DFT results

r²SCAN gives Ga_Ge in ordered RuGe₀.₂₅Si₀.₇₅ (space group P4/mmm) (1/4 substitution) an electronic DOS in a window of about ±0.4 eV centered on the Fermi energy of 0.161 states/eV per atom.
r²SCAN gives RuCoNiCu2Al5 (space group Amm2) an electronic DOS in a window of about ±0.4 eV centered on the Fermi energy of 0.287 states/eV per atom, an electron spin polarization in an energy window around E_F of 2.95 %, a Hill-averaged shear modulus G_H of 90.19 GPa, an E_Hill of 229.1 GPa, a highest spin moment of any atom of 0.814 Bohr magnetons and an enthalpy of mixing ΔH_mix from the Amm2 end members RuNi₂Cu₂Al₅ and RuCo₂Cu₂Al₅ of -3.745 meV per atom.
HSEsol gives Hf_Sc (14-fold site) in Sc₃GeN (space group Cmcm) (1/18 substitution) an electronic DOS in a window of about ±0.4 eV centered on the Fermi energy of 0.429 states/eV per atom.
r²SCAN gives Hf₅Ta₂C₇ (space group C2/m) an electronic DOS in a window of about ±0.4 eV centered on the Fermi energy of 0.206 states/eV per atom.